Computed values

Sn substituting for Ni at the Σ5 (310)[001] symmetric tilt grain boundary in CsCl-type NiAl, substituting on the most open Ni site, one solute atom per 0.78 nm² | r2SCAN (remark: not checked against measurements) | segregation energy relative to a substitutional site in bulk NiAl (negative = favorable segregation): -1.54 eV